Simulation summary

At the PBE+D3 level, trigonal Si2CGe (P3m1) shows a N(E) within ~0.2 eV of EF of 0.257 states/eV per atom.
At the PET-OMAD-S (machine-learned potential) level, orthorhombic ordered HfGa0.5Al0.5 (Cmmm) (+1% biaxial strain in the (010) plane) shows a volume of 18 Å^3/atom.
At the hybrid DFT (HSE06) level, hexagonal carborundum (SiC) (P6_3/mmc) shows a calculated lowest direct bandgap of 2.328 eV. Experimentally, SiC (3C, F-43m) has a smallest direct gap of 6.0 eV (298 K).
At the DFT (PBE) level, orthorhombic Sn2CuPt (Pnnm) (+1.5% biaxial strain in the (001) plane) (remark: doubtful) shows a mean biaxial stress (tension positive) of 1.830 GPa.
At the WC level, orthorhombic NiCo3B2 (Fmm2) (+1.5% uniaxial strain along [010]) shows a magnetization M of 0.4 μ_B/atom.
According to DFT (PBEsol), TiMo2Ni9 (R3m) has a heat of formation of -0.2 eV per atom.
According to GW (G₀W₀@PBE), SnGe3Se4 (Pm) (+0.75% uniaxial strain along [010]) has a calculated lowest direct bandgap of 1.063 eV.
According to PET-MAD-S 1.6 (machine-learned potential), rhombohedral ordered Hf0.8Zr0.2N (R-3m) (-1.5% biaxial strain in the (0001) plane) has a volume of 12 Å^3/atom.
According to PET-OMat-S (machine-learned potential), NbWB4 (P-6m2) has a heat of formation of -0.5 eV per atom.
At the DFT (LDA) level, hexagonal ordered Hg0.5Zn0.5Se (P6_3mc) (remark: without LO-TO splitting) shows a highest phonon wavenumber at q = 0 (without LO–TO splitting) of 236 1/cm.
According to DFT (PBE), SnSiGe2 (P3m1) has a volume of 26 Å^3/atom.
According to DFT (PBEsol), ScInO3 (R32) has a volume of 12 Å^3/atom.